compound  symmetry  theory  average volume per atom [Å^3/atom]
SrHfO3  Cmcm, no. 63  r2SCAN meta-GGA  13.6